Computed values

[r²SCAN+rVV10] Ru (0001), bare, reaction Ru(tmm)(CO)3 → C7H5O3Ru* + H* (by C-H scission; Ru(tmm)(CO)3 = tricarbonyl(trimethylenemethane)ruthenium) at a full inhibitor layer of butylphosphonic acid (bound by BuPO3H2 → PC4H10O3* + ½ H2; 5.7 per nm²), less one molecule per cell,, in-plane cell area 1.57 nm² (remark: not checked against measurements; the reference layer relaxed to a lower form): reaction energy from the separated reactants to the adsorbed products = 0.81 eV
[RPBE//rev-vdW-DF2] the reaction Si(CH3)3(OC(CH3)(CHC(CH3)(O)))* → Si(CH3)2(OC(CH3)(CHC(CH3)(O)))* + CH3* on Mo(110) (remark: not checked against measurements): ΔE of reaction with adsorbates at infinite separation = -0.48 eV